Simulation summary

Fe-Ga compound Fe8Ga in I4/mmm by PBEsol+DMFT → computed band gap 0.0 eV
Ba4Mg4Cu3Ag in I4mm by DFT-r2SCAN → V/N 31 Å3/atom
1T-HfS2 in P-3m1, at 3 GPa by PET-MAD-S 1.6+D3(BJ) (machine-learned potential) → V/N 21 Å3/atom
AgNCO in P21/m by HSE06+D3 → computed minimum direct energy gap 4.648 eV
1T-HfSe2 in P-3m1, at 1 GPa by rev-vdW-DF2 → softest optical mode frequency at q = 0 (negative if unstable) 95.83 cm-1, Tr(κL)/3 at 300 K 8.215 W/(m K), phonon thermal conductivity κph in the plane normal to c at 300 K 10.85 W/(m K), c-axis lattice thermal conductivity at 300 K 2.950 W/(m K), average κL at 300 K (isotopically pure) 8.320 W/(m K)
hafnium zirconium titanium sulfide (HfZrTiS6) in R3 by SCAN+rVV10 → V/N 21 Å3/atom
Ti-Au-Zn-Al compound TiAuZnAl in F-43m by DFT-HSE06 → computed band gap 0.0 eV
sodium potassium tantalum sulfide (NaKTa2S4) in P-3m1 by PET-MAD-S 1.6 (machine-learned potential) → softest optical mode frequency at q = 0 (negative if unstable) 42.19 cm-1, Tr(κL)/3 at 300 K 12.32 W/(m K), phonon thermal conductivity κph in the plane normal to c at 300 K 16.66 W/(m K), c-axis lattice thermal conductivity at 300 K 3.653 W/(m K), average κL at 300 K (isotopically pure) 12.42 W/(m K)
hafnium vanadium germanide (HfVGe) in P4/nmm by DFT-PBEsol → D(E) averaged from about 0.4 eV below to about 0.4 eV above EF 0.452 states/eV per atom
magnesium copper indium sulfide (MgCu2In2S5) in Cm, (010) biaxial strain, ε = +3% by DFT-r2SCAN → length of lattice vector a 21.11 Å, b-axis lattice constant 3.868 Å, lattice constant c 5.676 Å, ρ 4.026 g/cm³, average nearest-neighbor distance ⟨dNN⟩ 2.387 Å, minimum first-shell distance around In 2.478 Å
Rb-Cs-Au-Bi compound RbCsAuBi in Ama2 by DFT-HSE06 (remark: doubtful) → hole conductivity effective mass (directional harmonic mean) 1.478 m_e
Na2ThAs2 in P-3m1 by DFT-r2SCAN → softest optical mode frequency at q = 0 (negative if unstable) 103.9 cm-1
Al7P5As2 in R3m by DFT-PBEsol → softest optical mode frequency at q = 0 (negative if unstable) 48.26 cm-1, average high-frequency dielectric constant 8.625, Tr(κL)/3 at 300 K 38.38 W/(m K), phonon thermal conductivity κph in the plane normal to c at 300 K 46.11 W/(m K), c-axis lattice thermal conductivity at 300 K 22.91 W/(m K), average κL at 300 K (isotopically pure) 38.38 W/(m K)
Cs2SI2Cl2Br2 in Fmmm by DFT-PBEsol → G_VRH 7.97 GPa, VRH-averaged elastic modulus E 20.49 GPa, largest normal-mode wavenumber at the simulation cell's Brillouin-zone center 281.4 cm-1, νH 0.285, longitudinal wave speed cL in a polycrystal 2.478 km/s, transverse wave speed cT in a polycrystalline solid 1.359 km/s
YRh2Zn3 in P6/mmm by SevenNet-l3i5 (machine-learned potential) → B0 126 GPa
AgHSe in Aem2 by DFT (LDA) → V/N 18 Å3/atom
CaBe3 in P63/mmc by DFT-PBEsol → V/N 16 Å3/atom
Rh-Ir-Al compound Rh3IrAl4 in P4/mmm by WC → V/N 13 Å3/atom
magnesium zinc iodide (Mg2ZnI6) in C2/m by PET-OMat-S+D3(BJ) (machine-learned potential) → softest optical mode frequency at q = 0 (negative if unstable) 44.15 cm-1
rhombohedral BiBaO3, (11-20) biaxial strain, ε = +2.25% by DFT-PBEsol (remark: doubtful: the cells may differ in a second way, such as a distortion that only some of them made, so their differences needn't come from the stated change) → softest optical mode frequency at q = 0 (negative if unstable) 49.65 cm-1
indium gallium aluminum nitride (InGaAl3N5) in Imm2 by DFT-r2SCAN → ρ 4.828 g/cm³, average nearest-neighbor distance ⟨dNN⟩ 1.935 Å, length of lattice vector a 3.191 Å, b-axis lattice constant 3.192 Å, lattice constant c 22.66 Å, mean bond length between the N site and its 4 nearest neighbours 1.960 Å
Ag-Cu-Sn compound AgCuSn in I4mm by DFT (LDA) (remark: doubtful) → average Fermi velocity 10.73 10⁵ m/s
K2Na2PbO4 in C2/m by DFT-PBEsol → formation energy per atom -1.3 eV per atom
awaruite (FeNi3) by DFT-HSE06 → computed band gap 0.0 eV